Computed values

free-standing (112) slab of tetragonal (P42/nmc) ZrO2 with 8 cation layers, indexed on a 3.6 × 3.6 × 5.2 Å cell, bare
functional: HSE06 on r2SCAN+rVV10 geometries
remark: not checked against measurements; it may have no barrier to the lower form; only metastable; the k-mesh can miss a band edge
depth of the bulk conduction band minimum below the mean vacuum level of the two faces: 2.08 eV

a free-standing (100) film of 8 cation layers cut from tetragonal (P42/nmc) HfO2, indexed on a 3.6 × 3.6 × 5.2 Å cell, with 1 × (O replaced by NH) on each face per 37 Å² cell
functional: r2SCAN+rVV10
remark: not checked against measurements; it may have no barrier to the lower form; sensitive to the arrangement of H; only metastable; the k-mesh can miss a band edge
depth of the bulk conduction band minimum below the mean vacuum level of the two faces: 1.36 eV